DFT results

Compound, Space group, System, Method, Remark, Result
amorphous Ta2O5 between TiN(001) electrodes with 5.2 more O per nm², -, Ti atom (bonded to 1 O at 1.81 Å and 5 N at 2.04 to 2.23 Å; bonded to the added O; in the electrode's outer plane) at interstitial O (1.8 Å into the amorphous Ta2O5 from the electrode's outer plane) in a stack, r2SCAN meta-GGA, one small model of the interface; includes a wider rearrangement of the stack; atoms move off their sites, Bader charge on Ti in the ground state 2.06 e
W (tungsten), "Im-3m, cubic", "Rh substituting for W at a ⟨100⟩ edge dislocation, Burgers vector ⟨100⟩, line along ⟨011⟩, glide plane (011), one defect per 8.9 Å of line", r2SCAN on PBEsol geometries, this method missed its lab check, "defect–dislocation interaction energy, with attraction counted as positive 1.97 eV"
α-quartz SiO2(10-10) with a vicinal silanol density of 7.6 nm⁻², -, "band of the antisymmetric Si-C stretch of CH3 bonded to Si (mixed with the rock of CH3 bonded to Si; one mode per cell) at the reacting site after the step O-H* + SiMe3(NMe2) → O-SiMe3* + HNMe2, 1.3 nm² cell", DFT (PBEsol), "not checked against measurements; the product may have lower forms; less sure, as it couples to atoms that were held", infrared intensity per cell for polarization perpendicular to the surface 0.1 km/mol
Ga-Zn-O in the amorphous phase (Ga:Zn at. ratio 1:2), -, "O atom (bonded to 1 Ga and 3 Zn; 2.90 Å from the defect) at an O vacancy (charge +2; the missing O was bonded to 1 Ga and 3 Zn; nearest metals Zn at 2.5 Å, Zn at 2.7 Å, Zn at 2.8 Å, Zn at 2.9 Å and Ga at 3.0 Å)", LAK on r2SCAN geometries, such values missed their lab check; a learned potential made the glass; includes a lasting rearrangement of the glass, oxygen-17 quadrupolar coupling C_Q -2.36 MHz
SnS-type PbSnSSe monolayer with Sn and S on top and Pb and Se on the bottom, -, "in a form with the polar displacement along the diagonal, on its own relaxed lattice", r2SCAN+rVV10, not checked against measurements, relative energy E_rel with the polar configuration as reference 21.83 meV per 4-atom cell
Ga–As bond cleavage in Ga(OH)2(H2O)-AsH2 (a cluster model of GaAs) by H2SO4 in aqueous solution, -, "3 further explicit waters, etchant at 1 mol/L, its parts already together, a path on which the metal first binds the new group", r2SCAN-D4/SMD//B3LYP-D4, this method missed its lab check; includes the metal's uptake of water; the metal may hold too few waters, "first-intermediate Gibbs energy relative to separated reactants, bond unbroken and no new group apart from water on the metal at 25 °C -21.3 kJ mol⁻¹"
pyrrole adsorbed on bare monoclinic HfO2(-111), -, "coverage 0.76 per nm², intact", r2SCAN+rVV10, -, sum of the net atomic Bader charges over the adsorbate 0.06 e; adsorption-induced vacuum level shift -0.32 eV
hydroxyl-terminated hexagonal La2O3(0001) with a surface OH density of 10.0 nm⁻², -, "surface O atom (bonded to 2 H and 2 La; donating an H bond to F, donating an H bond to O; 0.1 Å above the adsorbate-free surface's top heavy atom) beside reacted HF (split into F (on La) and H (on O)), coverage 0.83 per nm²", HSE06 ΔSCF on r2SCAN+rVV10 geometries, "its lab check passed, but had no case like this; one of several forms of this termination; the surface is metastable, as it has a lower form; the substrate's O line converged slowly; other products may be lower; a little less sure, as it converged slowly", O 1s BE shift from the substrate signal 4.25 eV
hexagonal indium nitride, -, "Ti substitutional on In, charge +1", HSE06 hybrid DFT, "from a small supercell, whose images affect the defect strongly", minimum titanium–nitrogen separation r_min 1.95 angstrom; radial force constant of the shortest Ti–N pair 9.2 eV/Å²; interatomic distance r between Ti and its 2nd–4th closest N atoms 1.97 angstrom; bond-stretching force constant between titanium and each of its 2nd to 4th closest nitrogen atoms 8.4 eV/Å²
"β-Si3N4(0001) (NH2: 6.0 nm⁻², NH: 6.0 nm⁻²)", -, "band of the antisymmetric N-H stretch of weakly hydrogen-bonded NH2 bonded to Si (3 modes per cell) at the reacting site before the step N-H* + RuCp2 → N-Ru(C5H5)* + CpH, 1.5 nm² cell", HSE06-D3(BJ), -, mean bond length ⟨r⟩ of the stretching bonds 1.009 angstrom
a single Cr adatom at a B step (with a triangular microfacet) of Pd(111), -, -, RPBE, "the same calculation in r2SCAN+rVV10 missed its lab check on metal adatoms; the adatom is metastable, as it's lower once it enters or rearranges the surface; the slab's magnetism may be an artefact", "adsorption energy at the base of the step, with respect to an isolated atom (negative means binding) -3.313 eV"
S_N-doped cubic BN (F-43m) at 6.25% N-site occupancy (5.3×10^21 cm^-3), -, "periodic array of neutral dopants, at the undoped r2SCAN lattice, no spin-orbit coupling", r2SCAN meta-GGA, the same calculation in HSE06 missed its lab check, optical effective mass m*_opt from rigidly filling the undoped host's conduction band with as many electrons 0.481 mₑ; unscreened plasmon energy of the undoped host at matched electron density in the rigid-band approximation (RBA) 3.90 eV
wurtzite aluminum nitride, -, "B–Ca defect pair (B_{Al}–Ca_{Al}), charge +1, spin 1, about C1 symmetry, nucleus: Al with 4 N at 1.86 to 1.91 Å, 4.52 Å from the atom with the most spin", r2SCAN on HSE06 geometries, -, quadrupole coupling constant C_Q(²⁷Al) 6.01 MHz; local spin population from Voronoi analysis -0.005 electrons
β-Ga2O3, C2/m, "Fe on Ga's site next to Si on Ga's site, charge +1, spin 5/2, on the Ga site with 4 O at a mean 1.84 Å and the Ga site with 6 O at a mean 2.00 Å, about Cs symmetry, nucleus: Ga with 4 O at 1.83 to 1.86 Å, 3.28 Å from the atom with the most spin, mean of 2 alike", HSE06 hybrid DFT, the isotropic part lacks core polarization, ⁶⁹Ga A-tensor eigenvalue of least magnitude 3.46 MHz; gallium-69 hyperfine parameter along the principal axis of second-strongest coupling 4.09 MHz; ⁶⁹Ga principal hyperfine coupling constant (largest in magnitude) 6.01 MHz
Ta, Im-3m, Zn migration by the interstitial mechanism, r2SCAN meta-GGA, -, "Bader charge on Zn in the most stable configuration -0.98 e; m_Zn, lowest-energy state 0 μB; defect-induced volume change upon relaxation, lowest-energy state 20.8 Å^3; shortest Zn-Ta distance in the lowest-energy state 2.33 angstrom"
aqueous oxidation of the Ge-Ge bond of GeH3-GeH3 (a cluster model of germanium) by H2O2 with HCl, -, "3 further explicit waters, etchant at 1 mol/L, its parts already together, one-step oxidation", r2SCAN-D4/SMD//B3LYP-D4, this method missed its lab check; ωB97M-V's barriers for Ge and SiGe are far above those from measured etch rates, Gibbs energy of activation at 25 °C taken as the largest increase from the reactants or any preceding minimum 99.0 kJ mol⁻¹; common logarithm of the transition-state theory (TST) rate per bond per second with 1 molar pre-associated etchant at 25 °C -4.5